Formula  Space group  System  Functional  Remark  Result
hexagonal AuBa2LiAs2  #187  -  r²SCAN  -  elastic modulus C33 72.89 GPa; elastic modulus C44 29.08 GPa; isotropic Poisson ratio (VRH) 0.229; vL (polycrystal) 3.775 km/s; isotropic aggregate VS 2.240 km/s; Debye temperature from elastic constants 244.2 K
orthorhombic PtNb3Ta2  #65  -  GGA-PBEsol  -  wavenumber of the lowest-lying optical phonon at the Brillouin zone centre (negative if imaginary) 88.81 cm-1
trigonal Ac2SiI2  #164  +1% biaxial strain parallel to (0001)  r2SCANh  -  calculated band gap 0.98 eV
2H delafossite GaCuO2  -  +2% strain applied along the [0001] axis  PBEsol+D3(BJ)  doubtful  harmonic mean of the directional hole effective masses 3.921 m0
tetragonal La8As4Sb3P  #139  uniaxial strain ∥ [001]: +4.5%, transverse dimensions constant  SOGGA  -  elastic strain energy 25.69 meV/atom; longitudinal stress in uniaxial tension (+) or compression (−) 5.646 GPa
monoclinic AlGa3N2P2  #6  -  PET-OMat-S (machine-learned potential)  -  mean atomic volume 15.7 Å³ per atom
monoclinic TiNaSe4  #14  (010)-plane biaxial strain: +3%, cell clamped out of plane  GGA-PBEsol  without LO-TO splitting  highest optical phonon frequency at Γ 327 cm-1
orthorhombic CO2  #60  at p = 1.5 GPa  HSE06+D3  doubtful: two programs disagree under rVV10  harmonic mean of the directional hole effective masses 2.718 m0